| crystal | space group | case | functional | result |
|---|---|---|---|---|
| orthorhombic zirconium tantalum oxide ZrTa$_2$O$_7$ | Pnna | interstitial hydrogen | derived from the study of a defect (r2SCAN, against HSE06's band edges), and from the study of self-trapping (r2SCAN, with the carrier's self-interaction removed) | cost of replacing a hole by a proton -1.92 eV |
| orthorhombic copper magnesium aluminum telluride CuMg$_3$AlTe$_5$ | C222 | - | hybrid DFT (HSE06) | calculated band gap 2.48 eV |